DFT (PBE) gives the CaMoO₄ (001) surface in I4₁/a, #88 (11.1 Å thick) an electron affinity of 4.0 eV.
LAK gives a sheet of BiSbSeS2 an electron affinity of 4.8 eV.
DFT (PBE) predicts that the InGaZnO₄ (112̄0) surface in R3m, #160 (4.9 Å thick) has an electron affinity of 4.4 eV.
DFT (PBE) predicts that a sheet of ScGe2SbSe5 (remark: doubtful) has an electron affinity of 5.4 eV.